Crystal & Symmetry & Functional & Result \\
\hline
Zr5ZnBi3 & P63/mcm & r²SCAN & nearest neighbours (Zr–Zn) 2.76 Å; nearest neighbours (Zr–Zr) 2.96 Å; nearest neighbours (Zr–Bi) 3.01 Å \\
Li5Ni5Co2O12 & C2 & r2SCAN+U & nearest neighbours (Co–O) 1.89 Å; nearest neighbours (Ni–O) 1.93 Å; nearest neighbours (Li–O) 2.00 Å \\